Formula	Symmetry	Method	Average bond length from I to its 2 closest atoms [Å]
Be2IBr3	Cm	r2SCAN+D3(BJ)	2.416